{"formula": "trigonal NbW2MoS8", "sg": "#156", "case": "ε_biax = -1% in the (0001) plane", "xc": "rev-vdW-DF2", "DOS within ~0.4 eV of EF [states/eV per atom]": 0.207, "strain energy [meV atom⁻¹]": 3.363, "direction-averaged in-plane stress σip (positive for tension) [GPa]": -2.808}
{"formula": "TiMoS3Se", "sg": "P3m1", "case": "+1.5% biaxial strain in the (0001) plane", "xc": "rev-vdW-DF2", "DOS within ~0.4 eV of EF [states/eV per atom]": 0.286, "strain energy [meV atom⁻¹]": 5.433, "direction-averaged in-plane stress σip (positive for tension) [GPa]": 3.152}
{"formula": "monoclinic Ti7IrSi8", "sg": "#6", "xc": "DFT-PBEsol", "DOS within ~0.4 eV of EF [states/eV per atom]": 0.492}
{"formula": "orthorhombic ordered NaCrP0.25As0.75", "sg": "#25", "xc": "DFT-PBEsol", "DOS within ~0.4 eV of EF [states/eV per atom]": 0.514, "electron spin polarization in an energy window around EF [%]": -12.33, "maximum local spin moment [μB]": 2.057}
{"formula": "orthorhombic MnFe7B4", "sg": "#35", "xc": "vdW-DF-cx", "DOS within ~0.4 eV of EF [states/eV per atom]": 0.926, "electron spin polarization in an energy window around EF [%]": 3.00, "maximum local spin moment [μB]": 1.691}
{"formula": "orthorhombic Fe5Pt2Ni4Ag", "sg": "#25", "xc": "TPSS", "DOS within ~0.4 eV of EF [states/eV per atom]": 0.770, "electron spin polarization in an energy window around EF [%]": -49.32, "maximum local spin moment [μB]": 2.843}
{"formula": "trigonal W3TiS7Se", "sg": "#156", "xc": "PBE+D3(BJ)", "DOS within ~0.4 eV of EF [states/eV per atom]": 0.162}
{"formula": "orthorhombic Co2Ni2AlSi7", "sg": "#42", "xc": "DFT-PBE", "DOS within ~0.4 eV of EF [states/eV per atom]": 0.266}